Simulation summary

We ran PBE on a (110)-oriented surface of tetrataenite (NiFe) (5.3 Å film) and found that its density of states within about 0.2 eV of the Fermi level is 1.013 states/eV per atom, its spin polarisation near the Fermi level is -67.57 % and its largest spin moment on one atom is 2.938 μB.
We ran PBEsol on a (100)-oriented surface of Ru2Cu3Al5 [#12] (12.1 Å film) and found that its density of states within about 0.2 eV of the Fermi level is 0.446 states/eV per atom.
We ran PBEsol on a (001)-oriented surface of alpha-MoSi2 [#139] (3.9 Å film) and found that its density of states within about 0.2 eV of the Fermi level is 1.255 states/eV per atom.
We ran PBEsol on a (001)-oriented surface of B20 NiSi [#198] (11.3 Å film) and found that its density of states within about 0.2 eV of the Fermi level is 0.362 states/eV per atom.
When Fe [Fm-3m] is calculated with WC (remark: doubtful), the density of states within about 0.2 eV of the Fermi level is 1.603 states/eV per atom and the mean Fermi velocity is 3.790 10⁵ m/s.
When the (110) surface of ScTaFe2 [Fm-3m] (6.4 Å film) is calculated with PBEsol (remark: doubtful), the density of states within about 0.2 eV of the Fermi level is 1.356 states/eV per atom.
We ran r2SCAN on a (001)-oriented surface of Ag (16.0 Å film) and found that its density of states within about 0.2 eV of the Fermi level is 0.244 states/eV per atom.
We ran PBE on the (010) surface of MoP2 [Cmc21] (22.3 Å film) and found that its density of states within about 0.2 eV of the Fermi level is 0.214 states/eV per atom.
We ran PBE on the (10-10) surface of TaSiC2 [P63mc] (8.4 Å film) (remark: doubtful) and found that its density of states within about 0.2 eV of the Fermi level is 0.194 states/eV per atom.
We ran PW91 on the (11-20) surface of Ti2SeS [P-6m2] (11.5 Å film) and found that its density of states within about 0.2 eV of the Fermi level is 0.786 states/eV per atom.
When a (010)-oriented surface of FeB-type YNi [#62] (6.1 Å film) is calculated with r2SCAN, the density of states within about 0.2 eV of the Fermi level is 0.612 states/eV per atom.
We ran PBE+D3 on LiZn [#221] and found that its density of states within about 0.2 eV of the Fermi level is 0.300 states/eV per atom and its mean Fermi velocity is 10.60 10⁵ m/s.
We ran LDA+SOC on a 2D sheet of NbS2 [#166] (4 layers) and found that its density of states within about 0.2 eV of the Fermi level is 0.571 states/eV per atom.
We ran PBE on the (010) surface of Ni2GeSi [P21/m] (3.4 Å film) (remark: doubtful) and found that its density of states within about 0.2 eV of the Fermi level is 0.319 states/eV per atom.
When a (110)-oriented surface of Mo (6.6 Å film) is calculated with r2SCAN, the density of states within about 0.2 eV of the Fermi level is 0.902 states/eV per atom.
When a thin film exposing the (001) face of Au (about 10 Å thick, with Pt for the outermost Au) is calculated with PBE (remark: doubtful), the density of states within about 0.2 eV of the Fermi level is 0.937 states/eV per atom.